| Crystal | Space group | Functional | Remark | Result |
|---|---|---|---|---|
| SnGe | F-43m | WC | doubtful: it includes the strain energy of another functional's geometry | ΔE relative to the WZ phase -14.37 meV/atom |
| TiSnS₄ | Imma, #74 | DFT-PBE | - | lattice parameter a 6.980 Å; cell length b 7.435 Å; unit-cell edge length c 10.38 Å; density 3.633 g/cm³; average nearest-neighbour interatomic distance 2.482 Å; shortest Sn–neighbor distance in the first coordination shell 2.572 Å |